Computed values

[WC] CuAg2 (P4/nmm, #129), (101) slab, 8.2 Å film: density of states within about 0.2 eV of the Fermi level = 0.316 states/eV per atom
[MS1] Au3LaAs2 (P-1, #2), (100) slab, 8.4 Å film: density of states within about 0.2 eV of the Fermi level = 0.220 states/eV per atom